First-principles data

r2SCAN+U predicts that BaV(PO4)2 [C2/m, #12] has a volume of 13.6 Å^3/atom. In experiments on GaF3 (R-3c), the band gap is 9.8 eV. hybrid DFT (HSE06) predicts that gallium fluoride (GaF3) [R-3c, #167] has a calculated smallest direct gap of 7.90 eV. DFT (r2SCAN) gives Fe4Pt4Ge [I4/mmm, #139] an E_f of -0.24 eV per atom. r2SCAN+rVV10 gives Ba3Sr6In2As6Te3 [Aem2, #39] a volume of 34.2 Å^3/atom. DFT (PBEsol) gives Ti3Ga2B4 [P-6m2, #187] a magnetic moment of 0.00 Bohr magnetons per atom. DFT (r2SCAN) predicts that Sc8WN10 [C2/m] has a volume of 11.6 Å^3/atom. DFT (r2SCAN) gives NdScGe [I4/mmm, #139] (remark: 4f moments left out) a magnetic moment of 0.33 Bohr magnetons per atom. DFT (PBEsol) gives the (011) facet of Na7O2(PO4) [Pna21, #33] (remark: may be polar) a γ_surf of 0.47 J/m^2. DFT (r2SCAN) gives La2Ac2AlN3 [I4mm, #107] a volume of 22.1 Å^3/atom. r2SCAN+rVV10 predicts that AgCuMgSiTe4 [Pc, #7] has an E_f of -0.30 eV per atom. hybrid DFT (HSE06) gives NaSrPdAlS4 [I-4, #82] a calculated smallest direct gap of 2.15 eV and a volumetric mass density of 3.61 g/cm^3. DFT (PBEsol) predicts that RhAl2 [I4/mmm] has a volumetric mass density of 6.24 g/cm^3, an energy above the convex hull of competing phases of 38 meV per atom and an electronic DOS g(EF) of 0.28 per eV per atom. DFT (PBEsol) predicts that Sc3Ti3C5 [Cm, #8] has an E_f of -0.68 eV per atom. r2SCANh gives PtSb32O47 [P1, #1] a calculated E_gap of 2.49 eV. DFT (r2SCAN) gives the (001) surface of Ga2SeS [C2/c] a γ_surf of 0.08 J/m^2. DD-r2SCANH predicts that Al3VN4 [P63/mmc] has a minimum direct energy gap less the fundamental gap with the dielectric-dependent hybrid DD-r²SCANH of 0.35 eV.